Calculated properties

Formula  Symmetry  Method  Atomic volume [A^3/atom]
MgN3NaW  Pca2_1, #29  DFT (r2SCAN)  14.3
Ni24OsRu3Zn4  P4/mmm, #123  DFT (r2SCAN)  11.3
N4Sc3Ta  Cmmm, #65  r2SCAN+rVV10  10.9
HgO6TeTi  Pna2_1, #33  DFT (r2SCAN)  12.2
Tl2ReTc3O16  P-1  r2SCAN+rVV10  16.2
CuLi  P4/nmm, #129  r2SCAN+rVV10  13.5
BaKO6PoSc  F-43m, #216  DFT (r2SCAN)  14.2
Cu16La7O32Zr  P1, #1  r2SCAN+U  11.8
BGaMo  Cmcm, #63  DFT (r2SCAN)  11.6
Ti8Ir4PtAu3Zn2  Amm2  DFT (r2SCAN)  15.8
Ga3NaO5  C2/m, #12  DFT (r2SCAN)  10.5
Pt7Se2Y5  I4/mmm, #139  DFT (r2SCAN)  20.4